{"compound": "InGaAl2Sb4", "space_group": "P222", "system": "+3.38% shear strain between [010] and [100]", "method": "HSE06 hybrid DFT", "density of states within about 0.2 eV of the Fermi level [states/eV per atom]": 0.304}